Simulation summary

| formula | space group | case | theory | remark | result |
|---|---|---|---|---|---|
| Sc4Ru7Ge6 | Im-3m | point defect As_Ge, substitution level 1/12 | DFT (PBEsol) | - | density of electronic states g(E) within roughly 0.4 eV on either side of the Fermi level 0.728 states/eV per atom |
| Ruddlesden–Popper Sr3Ti2O7 | I4/mmm | Br substituting for O (site 2 of 3), 1 in 14 | r2SCAN meta-GGA | - | unit cell dimension a 3.917 Å; lattice constant c 24.05 Å; avg. dopant–NN distance 3.066 Å; ΔV_atom/V_atom 18.51 % |
| La2PtSn2 | C2/m | (010) surface plane, 9.3 Å thick film | r2SCAN+rVV10 | - | WF 3.56 eV |
| Sr8N4O | F-43m | - | mBEEF | - | conduction-band effective mass 0.81 mₑ |
| SrZrCu10 | Pmmm | neutral point defect H_i, 24-atom supercell | r2SCAN+rVV10 | - | density of electronic states g(E) within roughly 0.4 eV on either side of the Fermi level 0.468 states/eV per atom |
| LaIrSn | P-62m | (10-10) surface plane, 6.4 Å thick film | DFT (PBEsol) | - | density of electronic states g(E) within roughly 0.2 eV on either side of the Fermi level 0.781 states/eV per atom |
| V2Nb3Ta2C7 | R3m | - | r2SCAN meta-GGA | - | E_form -0.65 eV per atom |
| Ag3Ga2AlS6 | I-4 | - | PET-OMat-S+D3(BJ) (machine-learned potential) | - | atomic volume 21.1 Å³ per atom |
| CsHg2InSe4 | I222 | S substituting for Se, 1 in 16 | HSE06 hybrid DFT | - | calculated max. energy gap near E_F 2.481 eV; calculated ε(lowest unoccupied) − ε(highest occupied) 2.481 eV |
| InAl2P3 | R3 | point defect Ge_Al (site 1 of 2), substitution level 1/16 | r2SCAN+rVV10 | - | net μ_spin per cell 1 Bohr magnetons; maximum local spin moment 0.145 Bohr magnetons |
| Ba5Au2Ga | Fmmm | point defect Cu_Au, substitution level 1/8 | HSE06 hybrid DFT | doubtful: it includes the strain energy of another functional's geometry | energy of substitution 1.43 eV |
| Ge2Si13C | Cm | - | sX-LDA | doubtful | calculated max. energy gap near E_F 0.202 eV; calculated ε(lowest unoccupied) − ε(highest occupied) 0.202 eV |
| LaPtAuGa2 | P4/nmm | - | DFT (PBEsol) | - | atomic volume 19.7 Å³ per atom |
| Mg6RhAg | I4/mmm | (100) surface plane, 9.1 Å thick film | r2SCAN meta-GGA | - | WF 3.95 eV |
| La3Cu2Al3 | P21/m | - | r2SCAN+SOC | - | density of electronic states g(E) within roughly 0.4 eV on either side of the Fermi level 0.680 states/eV per atom |
| TiCoGe | Pnma | point defect Si_Ge, substitution level 1/8 | r2SCAN meta-GGA | - | unit cell dimension a 6.187 Å; unit-cell parameter b 3.768 Å; lattice constant c 6.935 Å; mean dopant–neighbour distance over the 9 closest atoms 2.475 Å; ΔV_atom/V_atom -0.749 % |